When P on In's site next to P on In's site in zinc-blende InP (F-43m) (charge +1, spin 1/2, about C1 symmetry, nucleus: P with 3 P at 2.18 to 2.26 Å, part of the defect, 2.63 Å from the atom with the most spin) is calculated with DD-PBE0 on HSE06 geometries (remark: this charge is never the stable one), the net spin on the atom (in its Voronoi cell) is 0.215 electrons. When Ti replacing Ga (TiGa) in cubic Ga$_{3}$AlP$_{4}$ (P-43m) (atomically ordered alloy) is calculated with G₀W₀@r2SCAN + r2SCAN relaxation energies (remark: less sure for a partly filled d or f shell; not converged with the cell's size; not checked against measurements), the transition level above valence band (+1/0) is 1.16 eV. When a Ga atom (bonded to 4 O; 3.41 Å from the defect) at interstitial H (charge +1; as a hydroxyl; nearest metals Ga at 2.3 Å, Ga at 2.6 Å, In at 2.7 Å, Zn at 3.0 Å and Ga at 3.2 Å) in a-In–Ga–Zn–O with cation ratio In:Ga:Zn = 1:4:1 is calculated with r2SCAN meta-GGA (remark: not checked against measurements; a learned potential made the glass; without the cell's charged background, about 0.2 eV higher per unit of positive charge; with the core hole its sign may differ), the initial-state Ga 1s binding-energy shift (relative to its element's mean in the defect-free film) is 0.07 eV and the initial-state Ga 1s binding-energy shift (relative to the same atom without the defect) is 0.10 eV. We ran RPBE//r2SCAN+rVV10 on the reaction O-H* + SiH2Cl2 → O-SiH2Cl* + HCl (first ligand exchange) on hydroxylated bixbyite In2O3(111), with 3.4 bridging OH per nm² (1.78 nm² cell) (remark: r2SCAN+rVV10 missed its lab check on barriers; a higher saddle may lie on the way; the saddle covers only part of the step) and found that its activation barrier (from the adsorbed state) is 0.74 eV and its transition-state energy (relative to the separated reactants) is 0.39 eV. When INT2 for Hf–O bond cleavage in Hf(OH)$_{3}$-OHf(OH)$_{3}$ (HfO$_{2}$ cluster model) by aqueous HF$_{2}$⁻ (4 further explicit waters, etchant at 1 mol/L, a path on which the metal first binds the new group; at this point: with the bond whole and a new group other than water on the metal) is calculated with ωB97M-V/SMD//B3LYP-D4, the Hf-O Wiberg bond order (bond to the leaving group) is 0.51, the intrinsic atomic orbital charge on the central Hf is 1.79 e and the intrinsic atomic orbital charge on the leaving O is -0.83 e. We ran r2SCAN+rVV10 on the reaction N-H* + SiHMe(OEt)2 → N-SiHMe(OEt)* + EtOH (first ligand exchange) on β-Si3N4(0001) with 6.0 NH2 and 6.0 NH per nm² (1.50 nm² cell) and found that its H-O distance at the transition state (a bond that the reaction forms) is 1.43 Å, its Si-N distance at the transition state (a bond that the reaction forms) is 1.83 Å, its N-H distance at the transition state (a bond that the reaction breaks) is 1.12 Å, its Si-O distance at the transition state (a bond that the reaction breaks) is 2.53 Å and its lower bound on the transition state's imaginary frequency is 204 cm-1. When an N atom (bonded to 2 C and Hf) of intact adsorbed Hf(NMe2)4 on clean h-La$_{2}$O$_{3}$(0001) surface (adsorbate coverage of 0.83 per nm²) is calculated with PBEsol ΔSCF on r2SCAN+rVV10 geometries (remark: not checked against measurements; a little less sure, as it converged slowly), the core-level N 1s binding-energy shift (relative to N bonded to 2 C and Hf in gaseous Hf(NMe2)4) is -1.21 eV. When an O atom (of a hydroxyl; neighbours Ga at 1.97 Å (which has 4 O), In at 2.21 Å (6 O), In at 2.42 Å (6 O); H at 0.995 Å; 1.0 Å from the defect) at interstitial H (charge +1; as a hydroxyl; nearest metals Ga at 2.3 Å, In at 2.6 Å, In at 2.6 Å, Ga at 2.7 Å and Ga at 2.7 Å) in amorphous indium gallium oxide with an atomic In:Ga ratio of 1:2 (spectrum broadened by 1 eV, photon energies calibrated using the experimental ZnO peak) is calculated with LAK with a full core hole on r2SCAN geometries (remark: not checked against measurements; a learned potential made the glass), the peak cross-section of the O K-edge absorption (1st of 2 peaks) is 1.21 Mb and the peak cross-section of the O K-edge absorption (2nd of 2 peaks) is 1.36 Mb. We ran rev-vdW-DF2 on Mo(CH$_{2}$CHCHCH$_{2}$)(CH$_{2}$CHCCH$_{2}$)* → Mo(CH$_{2}$CHCHCH$_{2}$)* + CH$_{2}$CHCCH$_{2}$* on Mo(110) precovered with 8.0 O atoms/nm² (supercell area of 1.12 nm²) (remark: this method puts whole depositions too far uphill; the layer rearranges into a higher form than its reference, and a lower one may exist) and found that its reaction energy (each species adsorbed separately) is 0.04 eV. We ran r2SCAN+rVV10 on the band of the symmetric N-C stretch of CH3 bonded to N (mixed with the rock of CH3 bonded to N; Si-N stretch of N bonded to two C and Si; the higher in wavenumber of 2 such; one mode per cell) at the reacting site after the step O-H* + SiMe2(NMe2)2 → O-SiMe(NMe2)2* + CH4 on α-cristobalite SiO$_{2}$(101) with a single-silanol density of 4.9 nm⁻² (1.6 nm² surface cell) (remark: such values missed their lab check in r2SCAN+rVV10; the product may have lower forms) and found that its harmonic wavenumber is 1020 cm-1 and its harmonic wavenumber with D in place of H is 856 cm-1. When SiH3SiHSiH3 adsorbed on Si-terminated PtSi(011) (axes b < a < c) precovered with 15.8 Si per nm² (1.58 nm² cell) is calculated with rev-vdW-DF2 (remark: the surface itself rearranges; the layer rearranges into a lower form than its reference; the search may have missed a lower arrangement of the layer), the net Bader charge on the adsorbate is 0.10 e, the work function change on adsorption is -0.04 eV and the highest harmonic wavenumber of the adsorbate is 2161 cm-1. We ran optB88-vdW//rev-vdW-DF2 on the dissociation step *CHC(CH)O → *CHCO + *CH on the (110) facet of RuAl terminated by both Al and Ru (remark: the same calculation in rev-vdW-DF2 missed its lab check) and found that its activation barrier from the adsorbed reactant is 0.43 eV. When the cleavage of the Ge–Si bond by aqueous NH$_{2}$O⁻ in the GeH(SiH$_{3}$)(OH)-SiH$_{3}$ cluster model of SiGe (3 additional explicit water molecules, 1 M etchant, direct pathway without adduct formation) is calculated with LC-ωPBE-D3(BJ)/SMD//B3LYP-D4 (remark: this method missed its lab check; ωB97M-V's barriers for Ge and SiGe are far above those from measured etch rates), the Gibbs energy barrier at 25 °C (largest rise from the reactants or any minimum reached first) is 98.8 kJ/mol and the log10 of the Eyring rate per bond in s⁻¹ (25 °C, 1 mol/L of etchant) is -4.5. We ran rev-vdW-DF2 on r2SCAN+rVV10 geometries on the reaction Si-N + HBr → Si-Br + H-N of one molecule with one Si-N bond in Hf$_{2}$Si$_{2}$O$_{5}$N$_{2}$ glass (one site chosen for a low TS energy: bond length 1.78 Å, Si under attack bound to 2 O and 2 N, departing N bound to 1 Si and 3 Hf at 98°, 112° and 136° from the bond) (remark: not checked against measurements; a learned potential made the glass; other bonds change too; the search is unsure in glasses with a metal) and found that its energy of the molecule beside the bond before it reacts (relative to the free gas and the empty glass) is 0.55 eV. We ran HSE06 hybrid DFT on an N DB with three Ga back bonds near the Si$_{3}$N$_{4}$/(1-100) GaN interface (located in GaN, interface 1 at a distance of 0.8 Å) (remark: one site in one model; the carrier is trapped on other atoms nearby) and found that its net spin moment (charge state 0) is 1 μB, its length of the N atom's shortest bond, to Ga (charge state 0) is 1.832 Å, its intrinsic atomic orbital (IAO) charge of the N atom (charge state 0) is -0.92 e and its largest Hirshfeld spin of one atom, on N (charge state 0) is 0.46 μB. When F replacing O adjacent to Mg replacing Hf (FO–MgHf) in ferroelectric orthorhombic hafnium oxide (charge 0, spin 1/2, on the O site with 3 Hf at a mean 2.10 Å, about C1 symmetry, nucleus: Mg with 6 O at 2.08 to 2.30 Å and 1 F at 2.33 Å, part of the defect, 2.1 Å from the atom with the most spin) is calculated with r2SCAN on HSE06 geometries (remark: this charge is never the stable one; the electron may be partly the host's own), the quadrupole coupling eQVzz/h of ²⁵Mg is 9.02 MHz and the net spin on the atom (in its Voronoi cell) is -0.005 electrons. When an ordered monolayer of the alkyne C8H6 (R-C≡CH → RCC* + ½ H2, R = phenyl) on bare Al(111) surface (molecular coverage 3.63 nm⁻², 1 per periodic cell) is calculated with optB88-vdW on rev-vdW-DF2 geometries (remark: not checked against measurements; noisy by about 0.05 eV), the work function of the uncoated surface is 4.23 eV. We ran PBEsol on HSE06 geometries on F replacing O adjacent to Sc replacing Zr (FO–ScZr) in m-zirconia (charge +1, spin 1/2, on the O site with 3 Zr at a mean 2.09 Å, about C1 symmetry, nucleus: Sc with 6 O at 2.08 to 2.22 Å and 1 F at 2.19 Å, part of the defect, 2.16 Å from the atom with the most spin) and found that its net spin on the atom (in its Voronoi cell) is -0.005 electrons. When a shorted capacitor of wurtzite Al0.67Sc0.33N (0001) on Pt(111) and under Nb-ended NbN(111) (8 cation planes thick, ordered alloy with zigzag chains of the rarer cation, fcc Pt and rock-salt NbN strained to fit the film, abrupt single-domain model, polarized away from the top interface, planes counted from the interface that the polarization points away from) is calculated with r2SCAN+rVV10 (remark: not checked against measurements; the top electrode is strained by up to 5.0%), the out-of-plane polar cation-anion offset in cation plane 1 is 0.52 Å, the out-of-plane polar cation-anion offset in cation plane 2 is 0.53 Å, the out-of-plane polar cation-anion offset in cation plane 3 is 0.53 Å, the out-of-plane polar cation-anion offset in cation plane 4 is 0.53 Å, the out-of-plane polar cation-anion offset in cation plane 5 is 0.53 Å and the out-of-plane polar cation-anion offset in cation plane 6 is 0.53 Å. When vacant O site near the boundary between non-crystalline La$_{2}$O$_{3}$ and non-crystalline SiO$_{2}$ (a-SiO$_{2}$ side, 1.6 Å from interface 1, site with 2 Si nearest neighbors) is calculated with TASK (remark: one site in one model; a metastable level in HSE06; the defect moves or rebonds away from this site; a nearby site is lower; a lower state of another sort isn't counted; not converged with the cell's size; the same calculation in HSE06 missed its lab check), the transition level above valence band of amorphous La2O3 (+2/+1) is 4.47 eV. We ran optB88-vdW//rev-vdW-DF2 on the reaction CoCp(CO)2* → Co(CO)2* + (Cp)* on Co/Si-terminated CoSi(100) precovered with 6.4 Cl per nm² (1.56 nm² cell) (remark: the same calculation in rev-vdW-DF2 missed its lab check on clean surfaces' barriers; the surface itself rearranges; the layer rearranges into a higher form than its reference, and a lower one may exist; any barrier to entering the layer is left out; DFT didn't follow the whole path) and found that its energy of the transition state relative to the gas-phase reactant is 0.05 eV. We ran r2SCAN on r2SCAN+rVV10 geometries on a free-standing (010) film of 6 cation layers cut from polar orthorhombic (Pca21) ZrO2 (polar axis c, 2×1 cell, bare, doped with 1 Ti for Zr per 54 Å² cell, dopants in the outermost cation layer) (remark: the same calculation in r2SCAN+rVV10 missed its lab check) and found that its segregation energy from the film's middle (negative if favorable) is -0.492 eV per Ti. We ran harmonic transition-state theory on optB88-vdW//rev-vdW-DF2 on the reaction Ta(CH3O)5(NH)* → Ta(CH3O)4(NH)* + CH3O* on N-terminated ε-TaN(10-11) (remark: the same calculation in rev-vdW-DF2 missed its lab check on barriers) and found that its log10 of the forward rate constant in s⁻¹ (200 °C) is 11.7, its log10 of the forward rate constant in s⁻¹ (300 °C) is 11.9, its log10 of the forward rate constant in s⁻¹ (400 °C) is 12.0 and its log10 of the backward rate constant in s⁻¹ (300 °C, per site at unit coverages) is 0.1. When cubic InAs (indium arsenide) (F-43m) (pulled along [100] under a steady isostatic pressure of 8 GPa, otherwise free to deform, stress and strain zeroed after pressurization) is calculated with r2SCAN meta-GGA (remark: past the first instability in r2SCAN), the transverse strain (perpendicular to the load and to [010], at 20% tensile strain) is -6.7 %, the transverse strain (perpendicular to the load and to [010], at 22.5% tensile strain) is -7.4 %, the transverse strain (perpendicular to the load and to [010], at 25% tensile strain) is -8.2 %, the transverse strain (perpendicular to the load and to [010], at 27.5% tensile strain) is -9.0 %, the transverse strain (perpendicular to the load and to [010], at 30% tensile strain) is -10.0 % and the transverse strain (perpendicular to the load and to [010], at 31.2% tensile strain) is -10.6 %. When an O atom (bonded to 1 Ga and 3 Zn; 2.96 Å from the defect) at interstitial H (charge -1; as H on metal; nearest metals Zn at 1.7 Å, Zn at 1.7 Å, Zn at 3.1 Å, Zn at 3.1 Å and Zn at 3.3 Å) in a-In–Ga–Zn–O with cation ratio In:Ga:Zn = 1:3:6 is calculated with r2SCAN meta-GGA (remark: not checked against measurements; a learned potential made the glass; usually not the lowest form at this charge; without the cell's charged background, about 0.2 eV higher per unit of positive charge; with the core hole its sign may differ), the initial-state O 1s binding-energy shift (relative to its element's mean in the defect-free film) is 0.39 eV and the initial-state O 1s binding-energy shift (relative to the same atom without the defect) is 0.08 eV. When aqueous [Mo(H3SiO4)(OH)3(H2O)] (trigonal bipyramidal, triplet, ligand bound by 1 O, protonated at O ×3; ligand, in any protonation state: silicate) is calculated with ωB97M-V/SMD//B3LYP-D4 with no outer waters, the HOMO energy is -8.299 eV, the LUMO energy (may be a diffuse state) is 0.515 eV, the continuum solvation energy is -165.9 kJ/mol and the dipole moment is 7.07 D. When an O vacancy near the interface of amorphous Al2O3 on monolayer WSe2 (1.7 Å into the amorphous Al2O3 from interface 1, total charge +2, reaction: H in the O vacancy + H on a nearby anion → the vacancy + H2) is calculated with r2SCAN+rVV10 (remark: one path at one site in one model; may include a change elsewhere in the stack; a higher saddle may be missing; an end point may not be fully relaxed; more than one step, with one saddle converged; the reactants have a lower arrangement; only H's modes are counted, with one too many at the saddle; not checked against measurements), the zero-point correction to the forward barrier (with hydrogen) is -0.003 eV, the zero-point correction to the forward barrier (with deuterium) is -0.002 eV, the zero-point correction to the reverse barrier (with hydrogen) is 0.033 eV, the zero-point correction to the reverse barrier (with deuterium) is 0.024 eV, the zero-point correction to the reaction energy (with hydrogen) is -0.036 eV and the zero-point correction to the reaction energy (with deuterium) is -0.025 eV. We ran HSE06 hybrid DFT on Mn replacing Al (MnAl) in α-alumina (charge -1, spin 5/2, about C3 symmetry, nucleus: O with 3 Al at 1.81 to 1.93 Å and 1 Mn at 2.21 Å, 2.21 Å from the atom with the most spin, mean of 3 alike) and found that its principal ¹⁷O hyperfine value (smallest in size) is -6.77 MHz, its principal ¹⁷O hyperfine value (middle in size) is -6.89 MHz, its principal ¹⁷O hyperfine value (largest in size) is -11.8 MHz and its core-polarization part of the isotropic ¹⁷O hyperfine coupling is 0.90 MHz. We ran ωB97X-D3(BJ) on the activated complex through which RhF$_{6}$ and SiCl$_{4}$ exchange ligands in the gas phase to form RhClF$_{5}$ and SiCl$_{3}$F (quartet path, step 2 of 2) and found that its magnitude of the imaginary frequency is 82 cm-1, its total Hirshfeld charge on the first reactant's atoms is -0.22 e and its net spin population on the first reactant's atoms is 2.08. When a surface O atom (bonded to 2 Ta, and to Ti of the adsorbate; 2.9 Å below the adsorbate-free surface's top heavy atom) beside the adsorbed product of the step O-Ti(NMe2)3* + H2O → O-Ti(NMe2)2(OH)* + HNMe2 (earlier: Ti(NMe2)4 binds at O-H and loses NMe2 as HNMe2) on amorphous Ta$_{2}$O$_{5}$ surface with OH at an areal density of 4.7 nm⁻² (adsorbate coverage of 0.79 per nm²) is calculated with r2SCAN on r2SCAN+rVV10 geometries (remark: one small patch, and a learned potential made the glass; the surface is metastable, as it has a lower form; the product may have lower forms), the Bader charge of O (ground state) is -1.25 e and the Bader charge of O (with the core hole, counting its charge) is -0.78 e. When interstitial oxygen just below the aluminum-terminated (100) surface of NiAl (weakest-bound of 3 O_ads per cell (4.5 nm⁻²) taken to its lowest-energy O_sub site ≤ 2.15 Å deep, the rest remaining O_ads) is calculated with rev-vdW-DF2 (remark: the layer reconstructs the surface, and other reconstructions may be lower; a host atom moved far off its site), the vibrational frequency of O in the fixed host (lowest of three modes) is 205 cm⁻¹, the vibrational frequency of O in the fixed host (middle of three modes) is 396 cm⁻¹ and the vibrational frequency of O in the fixed host (highest of three modes) is 439 cm⁻¹. We ran r2SCAN meta-GGA on an O atom (bonded to 2 Ga and 1 Zn; 2.63 Å from the defect) (the lower in coupling of 2 such) at an O vacancy with one H 3.7 Å away (charge -1; as H on metal; the missing O was bonded to 2 Ga and 1 Zn; the metals nearest to the vacant site are Zn at 1.4 Å, In at 1.9 Å, Zn at 2.3 Å, Ga at 3.0 Å and Zn at 3.3 Å) in a-In–Ga–Zn–O with cation ratio In:Ga:Zn = 1:1:2 (remark: such values missed their lab check; a learned potential made the glass; metals trap two of the electrons, and in HSE06 such forms are almost never as stable as charge +1) and found that its quadrupole coupling C_Q of ¹⁷O is 4.84 MHz and its field-gradient asymmetry η is 0.13.